Compound  System  Theory  Remark  Result
hydroxylated α-cristobalite SiO2(101) (single silanols, 4.9 OH/nm²)  band of the Si-O stretch of OH bonded to Hf and Si (one mode per cell) at the reacting site after the step O-HfCl3* + MeOH → O-HfCl2(OMe)* + HCl (earlier: HfCl4 binds at O-H and loses Cl as HCl), 1.6 nm² cell  PBEsol  not checked against measurements; the product may have lower forms  infrared band strength per cell for out-of-plane polarisation 59 km/mol
SiFCH3(ads) → CH3(ads) + SiF(ads) on mixed-terminated (Co/Si) CoSi2(110)  -  RPBE//rev-vdW-DF2  not checked against measurements  ΔEr (each adsorbed species calculated separately) -0.11 eV